Simulation summary

When cubic Cu in Fm-3m, #225 (under (111)[1-10] shear, all other stress components relaxed) is calculated with r²SCAN, the ΔV/V_0 at shear strain γ = 1.4% is 0.0 %, the ΔV/V_0 at shear strain γ = 3.5% is 0.0 %, the ΔV/V_0 at shear strain γ = 7% is 0.1 %, the ΔV/V_0 at shear strain γ = 10.5% is 0.2 %, the ΔV/V_0 at shear strain γ = 12.2% is 0.3 % and the ΔV/V_0 at shear strain γ = 14% is 0.4 %. When Ta_Hf in polar orthorhombic HfO2 in Pca21, #29 (charge -2, spin 1/2, about C1 symmetry, nucleus: Ta with 6 O at 2.06 to 2.37 Å, part of the defect and with the most spin) is calculated with HSE (remark: transition-metal guests' couplings missed their lab check; this charge is never the stable one; much of the isotropic part may be the PAW potential's error; the PAW potential made test molecules' isotropic parts too large; the electron may be partly the host's own; the orbital term is left out, and may be large; the isotropic part lacks core polarization; in a test radical the isotropic part was over 25% off the all-electron value), the ¹⁸¹Ta hyperfine matrix eigenvalue with the smallest absolute value is -126 MHz, the A(¹⁸¹Ta) principal component (intermediate in magnitude) is -232 MHz and the principal ¹⁸¹Ta hyperfine coupling constant (largest in magnitude) is -299 MHz. When a C atom (in C8H20N3W; bonded to N and 3 C; one of 2 alike) of the adsorbed product of the step N-W(NtBu)2(NMe2)* + NH3 → N-W(NtBu)2(NH2)* + HNMe2 (earlier: W(NtBu)2(NMe2)2 binds at N-H and loses NMe2 as HNMe2) on (0001) face of beta-Si3N4 bearing 6.0 NH2 and 6.0 NH species per square nanometre (θ = 0.67 nm⁻²) is calculated with HSE06 ΔSCF on r2SCAN+rVV10 geometries (remark: its lab check passed, but had no case like this; the product may have lower forms), the C 1s BE (vs. E_vac of the adsorbate-free surface, one-point calibration to experiment) is 290.24 eV. We ran CCSD(T)//ωB97X-D3(BJ) (ωB97X-V for some structures) on the protonolysis reaction ReCl5(g) + HI(g) → ReCl4I(g) + HCl(g) (remark: the same calculation in ωB97M-V missed its lab check on activation energies; strong spin-orbit coupling is left out; its basis overbinds saddles with such heavy atoms, so the barrier is probably too low) and found that its H(TS) − H(separated reactants) at 298 K on the triplet (S = 1) surface is 11.8 kJ/mol. We ran ωB97M-V//ωB97X-D3(BJ) on the gas-phase dissociation Cu(acac)(thf)⁺ → Cu(acac)⁺ + THF (acac: acetylacetonato, thf: tetrahydrofuran) (remark: not checked against measurements; the double hybrid and the other functionals disagree) and found that its dissociation energy D_0 is 2.25 eV. We ran r²SCAN on Cu_Os in cubic Os-Al compound OsAl in Pm-3m, #221 (chemical potentials bounded by the elemental phases or spontaneous vacancy formation, competing compounds not considered) (remark: not checked against measurements) and found that its solution energy of Cu under Os-rich conditions, relative to bulk Cu is 0.08 eV and its solution energy of Cu under Al-rich conditions, relative to bulk Cu is -0.80 eV. We ran harmonic transition-state theory on r2SCAN+rVV10//rev-vdW-DF2 on the reaction C2H2* → 2 CH* on Si-terminated Mo3Si(110) precovered with 11.8 N per nm² (A = 1.35 nm²) (remark: the same calculation in rev-vdW-DF2 missed its lab check on clean surfaces' barriers; the surface itself rearranges; the layer rearranges into a higher form than its reference, and a lower one may exist; the layer has a lower arrangement that the search missed; the layer rearranges into a lower form than its reference; may include a further rebuilding of the surface) and found that its log10 of the forward rate coefficient in s⁻¹ at 200 °C is 2.3, its log10 of the forward rate coefficient in s⁻¹ at 300 °C is 4.1, its log10 of the forward rate coefficient in s⁻¹ at 400 °C is 5.4 and its log10 of the reverse rate constant in s⁻¹ at 300 °C, per site at unit coverages is -7.2. When Al on Sn's site next to Ta on Sn's site in rutile SnO2 in P42/mnm (charge +1, spin 1/2, about Cs symmetry, nucleus: Sn with 6 O at 2.05 to 2.10 Å, 4.64 Å from the atom with the most spin, mean of 2 alike) is calculated with PBEsol on HSE06 geometries, the local spin population from Voronoi analysis is -0.001 electrons. We ran HSE on Mg_Si-Mg_Si in 4H-SiC in P63mc, #186 (4H, charge state 0, S = 2, Si(h) and Si(k) sites, approx. C1 symmetry) (remark: a state with opposed spins is lower; the ground state is unsure) and found that its spin population summed over all C atoms is 3.67 electrons, its spin population summed over all Mg atoms is 0.21 electrons and its spin population summed over all Si atoms is 0.11 electrons. We ran r2SCAN-D4//ωB97X-D3(BJ) on the gas-phase protolysis Ru(Me-amd)2(CO)2 + N2H4 → Ru(Me-amd)(NH2NH)(CO)2 + HMe-amd (HMe-amd: N,N'-dimethylacetamidine, Me-amd: N,N'-dimethylacetamidinate) (remark: the same calculation in ωB97M-V missed its lab check on activation energies; the saddle lies below the separated products) and found that its 298 K activation enthalpy for the singlet channel measured from the separated-reactant asymptote is -37.6 kJ/mol. We ran ωB97M-V/SMD//B3LYP-D4 with 12 explicit outer waters plus a DLPNO-CCSD(T) correction found without them on the acid–base equilibrium [Pt(C2H8N2)(H2O)2]²⁺ ⇌ H⁺ + [Pt(C2H8N2)(OH)(H2O)]⁺ in aqueous medium (ligand, in any protonation state: ethylenediamine) (remark: the same calculation in ωB97M-V/SMD missed its lab check; the method's mean absolute error on like measurements is 1.9 log units) and found that its acidity constant pK_a at 25 °C is 4.9. When tetragonal (P42/nmc) HfO2 with Sc on 9.38% of the cation sites and V on 9.38% of the cation sites (stress-free, one quasi-random Hf26Sc3V3O64 cell) is calculated with r2SCAN+rVV10 (remark: not checked against measurements; the tetragonal cell is distorted, and is tetragonal only on average), the smallest pseudocubic lattice constant is 5.012 Å, the median of the three pseudocubic lattice parameters is 5.063 Å and the longest pseudocubic lattice parameter is 5.192 Å. When the second intermediate in the aqueous cleavage of the Si-O bond of Si(NH2)3-OSiH3 (a cluster model of silicon oxynitride) by H2PO4⁻ (3 further explicit waters, etchant at 1 mol/L, associative path; at this point: adduct) is calculated with ωB97M-V/SMD//B3LYP-D4, the Si-O WBO (bond to leaving group) is 0.69, the IAO atomic charge at the Si centre is 1.80 e and the IAO charge on the leaving O is -1.02 e. We ran r²SCAN on a metal with a share of the trapped electrons at an O vacancy holding one H (charge -1; with two electrons trapped on metals) in amorphous In-Ga-Zn oxide (In:Ga:Zn = 2:1:1) (remark: such values missed their lab check; a learned potential made the glass; most sites may ionize in a larger cell; some sites aren't minima in HSE06; some sites include a lasting rearrangement of the glass; most sites are probably less stable than at charge +1) and found that its largest magnitude of the ⁷¹Ga quadrupole coupling constant C_Q over 21 sites where the metal is Ga is 38.8 MHz, its std. dev. (1σ) of abs(C_Q) for ⁷¹Ga over 21 sites where the atom is Ga is 6.3 MHz, its average absolute C_Q of ⁷¹Ga, 16 sites with 3 O neighbours is 21.0 MHz and its average absolute C_Q of ⁷¹Ga, 3 sites with 4 O neighbours is 17.6 MHz. We ran HSE on V_O-La_Zr in baddeleyite (ZrO2) (charge -2, spin 1/2, on the O site with 3 Zr at a mean 2.09 Å, about C1 symmetry, nucleus: Zr with 7 O at 2.06 to 2.26 Å, 3.55 Å from the atom with the most spin) and found that its local spin population from Voronoi analysis is 0.009 electrons, its s-projected spin magnetization within the atom's PAW sphere is 0.002 electrons and its atomic d spin population ρ_d (PAW sphere) is 0.007 electrons. We ran rev-vdW-DF2//r2SCAN+rVV10 on the reaction PH3(g) → PH2* + H* (dissociative adsorption; PH2 goes to the Ga atom and H to the As atom) at two bonded surface atoms (bare Ga and bare As) on bare GaAs(110) with an in-plane strain of −3.0% (surface supercell of 1.27 nm²) (remark: not checked against measurements) and found that its adsorption energy of the reactant before it reacts (negative values mean binding) is -0.63 eV and its ΔE_rxn from the separated reactants to the product is -0.31 eV. We ran HSE on interstitial B near the interface of amorphous Al2O3 on amorphous InGa3Zn2O8 (1.4 Å into the amorphous InGa3Zn2O8 from interface 2, bonded to 4 O at charge +3, bonded to 1 Ga + 2 O at charge +1) (remark: one site in one model) and found that its integrated spin density in charge state +2 is 1 Bohr magnetons, its nearest-neighbor distance of the B atom, to O, charge state +2 is 1.274 Å, its Q(B) from IAO analysis, charge state +2 is 0.36 e and its largest atomic Hirshfeld spin population, on B, charge state +2 is 0.35 Bohr magnetons. When Ti diffusion along the Σ5 (310)[001] symmetric tilt grain boundary in fcc Rh is calculated with RPBE (remark: the same calculation in r2SCAN missed its lab check; may depend on the cell's width), the Q ∥ [001] (incl. any defect formation) is 1.38 eV, the Q ∥ [1-30] (incl. any defect formation) is 1.44 eV, the change in diffusion activation energy from bulk to boundary (direction of lowest activation energy) is -2.08 eV and the ΔQ + E_seg for the direction of lowest activation energy, with ΔQ = Q_gb − Q_bulk is -2.23 eV. We ran GGA-PBEsol on V_Ta-mediated Pt_Ta diffusion in WC-type TaN (path: the lowest for long-range travel within one plane) (remark: a rival form or path lies close; a doubtful electronic state; not checked against measurements) and found that its E_m(ΔV/V_0 = -1.5%, hydrostatic strain) is 3.649 eV, its E_m(ΔV/V_0 = +1.5%, hydrostatic strain) is 3.470 eV, its E_m at -2% biaxial (001) in-plane strain is 3.837 eV, its E_m at +2% biaxial (001) in-plane strain is 3.161 eV, its activation energy for migration in the most favorable orientation, uniaxially stressed along [100] to -1% strain is 3.539 eV and its activation energy for migration in the most favorable orientation, uniaxially stressed along [100] to +1% strain is 3.470 eV. When a C atom (in C7H20NSi, which has no bond to the surface; bonded to 3 H and Si; one of 3 alike) of reacted SiMe3(NEt2) (turned into C7H20NSi (with H from the slab, with no bond to the surface)) on OH-terminated amorphous SiO2 (4.1 OH nm⁻²) (θ = 0.69 nm⁻²) is calculated with r2SCAN ΔSCF on r2SCAN+rVV10 geometries (remark: not checked against measurements; one small patch, and a learned potential made the glass; the surface is metastable, as it has a lower form; other products may be lower), the core-level C 1s binding-energy shift (relative to C bonded to 3 H and Si in gaseous SiMe3(NEt2)) is 0.47 eV. We ran HSE06 ΔSCF on r2SCAN geometries on Si_Y-Hf_Y in bixbyite Y2O3 (charge -2, on the Y site with 6 O at 2.25 to 2.33 Å and the Y site with 6 O at 2.28 Å, atom: O with 1 Hf at 1.95 Å and 2 Y at 2.19 to 2.34 Å, 2.0 Å from the defect) (remark: such values missed their lab check) and found that its binding-energy shift of the O 1s photoemission peak from its position in the defect-free material is -1.20 eV. We ran ωB97M-V/C-PCM//B3LYP-D4 on the aqueous cleavage of the Si-H bond of Si(OH)3-H by F⁻ with NH4⁺ (3 further explicit waters, etchant at 1 mol/L, its parts already together, associative path) (remark: this method missed its lab check; the change with temperature is unreliable) and found that its log10 of the Eyring rate constant per bond (s⁻¹) at 80 °C and 1 M preassociated etchant is 0.6. When gaseous PEt (name: ethylphosphorus) is calculated with binary-encounter-Bethe (BEB) theory on Hartree-Fock orbitals with an ωB97M-V threshold (remark: this method missed its lab check), the maximum total EI cross section is 9.45 Å². We ran r2SCAN molecular dynamics on a recoiling Al atom in AlN in P63mc (wurtzite structure, bonded to 4 N, 192-atom cell at 0 K, kicked about 3° off [000-1], 69° from pointing at a bonded neighbour, on a line that passes 0.2 Å from the N atom 3.1 Å ahead, one trajectory after a recoil of 106 eV) and found that its PKA displacement at t = 3.27 fs is 0.90 Å, its PKA displacement at t = 4.93 fs is 1.34 Å, its PKA displacement at t = 7.05 fs is 1.88 Å, its PKA displacement at t = 10.8 fs is 2.45 Å, its PKA displacement at t = 16.19 fs is 2.76 Å and its PKA displacement at t = 23.91 fs is 3.09 Å. When Ge diffusing by the vacancy mechanism in tetragonal Ru-Al compound Ru2Al3 in I4/mmm, #139 (starting from Ge_Ru + V_Ru, lowest-energy pair with Ge moved to the Al site) is calculated with RPBE on r2SCAN geometries (remark: not checked against measurements; an upper bound; activation energies built on it missed their lab check), the barrier to migration parallel to the (001) plane is 3.12 eV, the upper bound on the migration barrier for three-dimensional diffusion is 5.71 eV and the energy of the highest solute–vacancy exchange transition state above the lowest-energy solute–vacancy pair is 2.20 eV. When As_O in α-Al2O3 (total magnetic moment 0 μB for q = +1 and 1 μB for q = 0) is calculated with HSE (remark: a lower electronic state was found; such values missed their lab check), the Franck–Condon relaxation energy in charge state +1 after a vertical transition from charge state 0 is 1.65 eV and the Franck–Condon relaxation energy in charge state 0 after a vertical transition from charge state +1 is 2.52 eV. We ran PBEsol ΔSCF on HSE06 geometries on an O atom (bonded to 3 Al at 1.78 to 1.91 Å; 5.5 Å into the amorphous Al2O3 from the interface) in a stack of HfO2 on Al2O3 (both amorphous) (remark: atoms' shifts narrowly missed their lab check; one small model of the interface) and found that its ΔE_B(O 1s) referenced to the average line position inside the a-Al2O3 layer is 0.09 eV, its initial-state O 1s core-level shift with respect to the average line position inside the a-Al2O3 is 0.02 eV and its final-state contribution to the O 1s core-level shift relative to the mean line inside the amorphous Al2O3 is 0.07 eV. We ran GGA-PBEsol on Ce on Zn's site in ZnInGaO4 in R3m (ordered model, charge +2) (remark: its small supercell probably lowers the symmetry) and found that its d_NN(Ce–O) is 2.10 Å, its spring constant for stretching between cerium and the closest oxygen atom is 10.2 eV/Å², its Ce–O distance to the 2nd nearest O atom is 2.13 Å, its Ce–O stretching force constant for the 2nd nearest O atom is 10.0 eV/Å², its Ce–O distance (3rd to 4th nearest O atoms) is 2.14 Å and its Ce–O bond-stretching force constant k (3rd–4th closest O atoms) is 9.4 eV/Å². We ran HSE on Ga-doped polar orthorhombic Hf0.25Zr0.75O2 (Pca2₁) with Ga on 12.5% of cation sites and charge-compensating vacancies on 3.12% of O sites (fully relaxed Zr21Hf7Ga4O62 supercell, one special quasi-random structure) (remark: not checked against measurements; the polar phase is strongly distorted) and found that its a-axis length is 5.270 Å, its cell length b is 5.030 Å and its c is 5.075 Å. We ran HSE on Au_i in zinc-blende BP in F-43m, #216 (atoms exchanged with reservoirs of the pure elements) (remark: a lower state may be missing; not converged with the cell's size; not checked against measurements) and found that its formation energy at the VBM for charge state -1 is 10.88 eV. When a Zn atom (bonded to 3 O and 1 H; to 4 O without the defect; 1.64 Å from the defect) at interstitial H (charge -1; as H on metal; nearest metals Zn at 1.6 Å, Zn at 1.6 Å, In at 2.9 Å, In at 2.9 Å and In at 3.2 Å) in amorphous In-Zn oxide (In:Zn = 1:1) is calculated with r²SCAN (remark: not checked against measurements; a learned potential made the glass; usually not the lowest form at this charge; includes a lasting rearrangement of the glass; without the cell's charged background, about 0.2 eV higher per unit of positive charge; with the core hole its sign may differ), the initial-state zinc 1s core-electron binding energy minus its mean value in the film without defects is 0.49 eV and the ΔE_B(Zn 1s, initial state) with respect to the same site in the defect-free cell is 0.29 eV. We ran r2SCAN+rVV10//rev-vdW-DF2 on the elementary step cyclo[C(CH)CCCHCH]* ⟶ CHC(C)CHCHC* on the Al-terminated (10-11) facet of Ni2Al3 (remark: the same calculation in rev-vdW-DF2 missed its lab check; the saddle has no imaginary mode on a rigid slab; the barrier may be too low, as DFT didn't follow the whole path) and found that its activation energy from the adsorbed reactant is 1.25 eV.